When glassy In0.47Sn0.21Zn0.2Al0.12Ox is calculated with r²SCAN with HSE06's shift (remark: a learned potential made the glass), the n(633 nm) is 2.051.
When non-crystalline Se₉₅Si₅ is calculated with r²SCAN+rVV10 (remark: a learned potential made the glass), the gravimetric density is 4.100 g cm⁻³, the modulus of elasticity is 11.6 GPa, the mean coordination is 2.10, the average bond length is 2.345 Å and the ΔEf is 0.0185 eV per atom.
When non-crystalline Si₀.₅₄B₀.₃₆Zn₀.₁O₁.₇₂ is calculated with r²SCAN (remark: a learned potential made the glass), the ε(0) is 4.43.
We ran r²SCAN+rVV10 on non-crystalline Si₀.₇₉Al₀.₂₁OxNy (N/(N+O) = 0.25) (remark: a learned potential made the glass) and found that its gravimetric density is 2.534 g cm⁻³, its modulus of elasticity is 103 GPa, its mean number of nearest neighbours around a cation is 3.99, its average bond length is 1.684 Å and its ΔEf is -2.43 eV per atom.
When non-crystalline Hf₀.₃₆Sc₀.₂₆Zr₀.₂₃Al₀.₁₅O₁.₇₉₅ is calculated with r²SCAN+rVV10 (remark: a learned potential made the glass), the gravimetric density is 6.427 g cm⁻³, the modulus of elasticity is 145 GPa, the mean number of nearest neighbours around a cation is 6.04, the average bond length is 2.081 Å and the ΔEf is -3.66 eV per atom.
We ran r²SCAN with HSE06's shift on non-crystalline Ge₂₃Sb₁₁Se₆₆ (remark: a learned potential made the glass; this method failed a lab check: Tauc gap, between like materials) and found that its theoretical optical gap E_opt from Tauc extrapolation is 1.68 eV.
When non-crystalline Si₀.₅La₀.₃₄Al₀.₁₆O₁.₇₅ is calculated with r²SCAN+rVV10 (remark: a learned potential made the glass), the gravimetric density is 3.977 g cm⁻³, the modulus of elasticity is 79.6 GPa, the mean number of nearest neighbours around a cation is 5.08, the average bond length is 2.073 Å and the ΔEf is -3.32 eV per atom.
We ran r²SCAN on non-crystalline B₀.₅₃Si₀.₄₁P₀.₀₆O₁.₇₆₅ (remark: a learned potential made the glass) and found that its ε(0) is 3.69.
When non-crystalline Al₀.₅₄Sr₀.₄₆OxNy (N/(N+O) = 0.43) is calculated with r²SCAN (remark: a learned potential made the glass), the ε(0) is 13.6.
When non-crystalline As₇Ge₂₃S₃₁Se₃₉ is calculated with r²SCAN (remark: a learned potential made the glass), the ε(0) is 7.25.
When non-crystalline Si₀.₅₆Ba₀.₃₄B₀.₁O₁.₆₁ is calculated with r²SCAN (remark: a learned potential made the glass), the ε(0) is 8.08.
We ran r²SCAN on non-crystalline Zn₀.₅₇Sn₀.₂₅Ge₀.₁₁In₀.₀₇O₁.₃₉₅ (remark: a learned potential made the glass) and found that its ε(0) is 14.1.